Computed values

- Mo(110)/wz-Al0.67Sc0.33N(0001)/Mo(110) heterostructure under short-circuit conditions, 8 cation planes thick, ordered alloy with zigzag chains of the rarer cation, bcc Mo strained to fit the film, abrupt single-domain model, with Al in place of all the outermost cations at its top interface, polarized away from the top interface: RPBE on r2SCAN+rVV10 geometries (remark: not checked against measurements) out-of-plane electric field in the film (negative if it opposes the polarization) 2.6 MV/cm